We ran r2SCAN on intermetallic RuRh$_{3}$ in P4/mmm and found that its avg. Bader vol. (Ru) is 13.3 Å³ and its avg. Bader vol. (Rh) is 13.8 Å³.

We ran r2SCAN on intermetallic FePd$_{2}$Zn in P4/mmm and found that its avg. Bader vol. (Fe) is 11.2 Å³, its avg. Bader vol. (Pd) is 16.5 Å³ and its avg. Bader vol. (Zn) is 11.2 Å³.

When Cu$_{3}$Na$_{2}$Ge$_{4}$O$_{12}$ in P$\bar{1}$ is calculated with r2SCAN+U, the avg. Bader vol. (Na) is 8.0 Å³, the avg. Bader vol. (Cu) is 10.8 Å³, the avg. Bader vol. (Ge) is 7.8 Å³ and the avg. Bader vol. (O) is 14.7 Å³.

When cesium silver indium chloride (CsAg$_{2}$InCl$_{6}$) in R3 is calculated with r2SCAN+rVV10, the avg. Bader vol. (Cs) is 36.7 Å³, the avg. Bader vol. (Ag) is 20.3 Å³, the avg. Bader vol. (In) is 14.1 Å³ and the avg. Bader vol. (Cl) is 29.1 Å³.